Simulation summary

formula; symmetry; system; method; remark; result
Al7BN8; Cm; interstitial Si, an ordered alloy; HSE06; "a lower state may be missing; the guest may have taken a host atom's site; the host's gap may be too narrow; not converged with the cell's size; this method missed its lab check"; "transition level above valence band (+4/+2) 2.05 eV; transition level below conduction band (+4/+2) 3.00 eV"
SiO2 on Si(001); -; Si dangling bond (backed by three Si, a centre of the Pb family) near the interface, 0.9 Å into the Si from interface 1, total charge 0, reaction: Si• + H2 → Si-H + H; HSE06; "one path at one site in one model; the released atom ends up bonded, not free; this method missed its lab check"; forward barrier 0.51 eV
wurtzite aluminum nitride; P6₃mc; Sc-on-Al substitution neighboring a B-on-Al substitution, charge -1, spin 1/2, about C1 symmetry, nucleus: Sc with 5 N at 2.08 to 2.86 Å, part of the defect and with the most spin; DD-PBE0 on HSE06 geometries; not checked against measurements; quadrupole coupling eQVzz/h of ⁴⁵Sc -22.7 MHz
zirconium silicate; I4₁/amd; N-on-O substitution neighboring a F-on-O substitution, charge -1, spin 1/2, about Cs symmetry, nucleus: O with 1 Si at 1.61 Å and 2 Zr at 2.19 to 2.21 Å, 2.21 Å from the atom with the most spin, mean of 2 alike; PBEsol on HSE06 geometries; this charge is never the stable one; "isotropic ¹⁷O hyperfine coupling a 5.62 MHz; axial ¹⁷O hyperfine coupling b (A∥ = a + 2b) -0.68 MHz; net spin on the atom (in its Voronoi cell) 0.027 electrons"